At the PET-OMAD-S (machine-learned potential) level, Al5 As2 In3 P6 in R3m, #160 shows a heat of formation of -0.38 eV/atom.

According to MACE-MPA-0 (machine-learned potential), Ca1 N1 Ni1 in P4/mmm, #123 has a heat of formation of -0.68 eV/atom.